Simulation summary

Co2Pt3Ni in P-3, #147 | GGA-PBEsol | near-Fermi-level density of states (DOS, window half-width ≈ 0.4 eV): 1.171 states/eV per atom | spin polarization near the Fermi level: -49.63 % | largest on-site spin moment: 1.916 μ_B
Ba2Zn2Al in C2/m, (010) surface, 9.9 Å film | vdW-DF2 (remark: doubtful: it includes the strain energy of another functional's geometry) | surface energy γ: 0.46 J/m2
SrPd2In in R-3m, #166 | r²SCAN | cell volume per atom: 23.9 Å³ per atom
L12 VRh3 | vdW-DF-cx | near-Fermi-level density of states (DOS, window half-width ≈ 0.4 eV): 0.753 states/eV per atom
Zr2NiPt in Pmc2_1, #26 | MACE-MPA-0 (machine-learned potential) | ΔE_f: -0.75 eV/atom
BaSn2Te3(100) in C2/c, #15, slab thickness = 14.0 Å | TM | E_vac − E_CBM: 4.33 eV
zirconium oxide (ZrO2) in Pca2_1, #29, Ca dopant on a Zr site, doped with 25% calcium | GGA-PBEsol | calculated maximum gap around the Fermi energy: 3.529 eV | calculated energy separation between the highest filled and lowest empty states: 0.000 eV; vs expt.: undoped ZrO2 (phase not stated): band gap = 5.6 eV
ordered AlTa0.5Nb0.5O4 in C2, #5, neutral Al monovacancy (site 1 of 2), 24-atom supercell | r²SCAN | average outward breathing displacement of the defect's nearest neighbours: 0.081 Å | maximum host-atom displacement: 0.149 Å
MnNbO4(100) in I-4m2, #119, slab thickness = 3.9 Å | AM05 | IP: 6.14 eV
Ni2AlP(010) in P2_1/c, #14, slab thickness = 13.6 Å | HSE (remark: doubtful: it includes the strain energy of another functional's geometry) | surface energy γ: 1.59 J/m2
LiMg3W2Pd18 in I4mm, #107 | HSE | cell volume per atom: 15.0 Å³ per atom
TiSe2, P substituting for Se in a sheet, 1 in 24 | BEEF-vdW | work function: 5.85 eV
GdRu3B2 in P6/mmm, #191, Al dopant on a B site, 1 out of 12 | GGA-PBEsol | lattice parameter a: 5.479 Å | unit-cell parameter c: 3.056 Å | average distance from the dopant site to its 6 nearest neighbors: 2.398 Å | ΔV_atom/V_atom: 2.574 %
BaLaSb in I4/mmm, #139 | rVV10 | near-Fermi-level density of states (DOS, window half-width ≈ 0.4 eV): 1.176 states/eV per atom
MoPd12 in Im-3, #204 | PET-OMat-S (machine-learned potential) | lowest q = 0 optical phonon frequency ν_opt (minus sign if imaginary): 80.05 cm-1
Mn3WO6 in R3, #146, neutral O monovacancy (site 2 of 2), 40-atom supercell | GGA-PBEsol | calculated maximum gap around the Fermi energy: 0.229 eV | calculated energy separation between the highest filled and lowest empty states: 0.229 eV
Rh6NiAl5(010) in Cmmm, #65, slab thickness = 18.8 Å | GGA-PBEsol | near-Fermi-level density of states (DOS, window half-width ≈ 0.2 eV): 0.666 states/eV per atom | spin polarization near the Fermi level: -35.18 % | largest on-site spin moment: 0.617 μ_B
Pb3SeTe2 in P4/nmm, (100) surface, 11.3 Å film | SCAN+rVV10 | E_vac − E_CBM: 4.11 eV
epsilon-tungsten semicarbide(11-20), slab thickness = 10.4 Å | HSE | work function: 3.72 eV; vs expt.: W2C (phase not stated): work function = 3.8 eV
ScCu6O8 in Fm-3m, #225, neutral O monovacancy, 30 atoms per supercell, pure elements as reference | HSE (remark: doubtful: it includes the strain energy of another functional's geometry) | energy of formation: 1.16 eV
MgCd2S2Se(100) in Imm2, #44, slab thickness = 10.4 Å | HSE | calculated E_g (direct): 2.862 eV
CrCoPt2(100) in I4/mmm, #139, slab thickness = 5.6 Å | r²SCAN (remark: not the ground state) | work function: 4.89 eV
IrInO4(001) in P2/c, #13, slab thickness = 7.9 Å | SCAN+rVV10 (remark: doubtful: it includes the strain energy of another functional's geometry) | surface energy γ: 1.58 J/m2
La4PSe3 in I4/mmm | r2SCAN+D3(BJ)-ATM | cell volume per atom: 28.0 Å³ per atom
MnPt2Zn8(010) in Immm, #71, slab thickness = 3.5 Å | GGA-PBEsol (remark: not the ground state) | work function: 4.27 eV
ordered Mg0.5Zn0.5S(11-20) in P3m1, #156, slab thickness = 9.7 Å | HSE | surface energy γ: 0.48 J/m2
Ca2AsI(11-20) in R-3m, #166, slab thickness = 8.7 Å | r²SCAN | surface energy γ: 0.73 J/m2
L12 FePd3, Ni dopant on a Fe site, 1 out of 8 | r²SCAN (remark: doubtful: it includes the strain energy of another functional's geometry) | ΔE_sub: 0.68 eV
HfSnSSe3 in Pm, #6, 2D form, 1 ML | r2SCAN+D3(BJ) | IP: 6.24 eV
kappa-Zr9Mo4O3, S dopant on an O site, 1 out of 6 | r²SCAN | near-Fermi-level density of states (DOS, window half-width ≈ 0.4 eV): 0.641 states/eV per atom
ordered ZnS0.25Se0.25Te0.5 in Pmm2, #25, neutral S monovacancy, 32-atom supercell | r2SCAN+D4 | calculated maximum gap around the Fermi energy: 1.891 eV | calculated energy separation between the highest filled and lowest empty states: 1.891 eV
Sc2IrCoGa4(010) in Amm2, #38, slab thickness = 6.1 Å | GGA-PBEsol | work function: 4.31 eV